Calculated properties

Within DFT (r2SCAN), Sr₄Ta₃VO₁₂ (310) (Im-3m, #229) is found to have a surface energy per unit area of 1.30 J m⁻².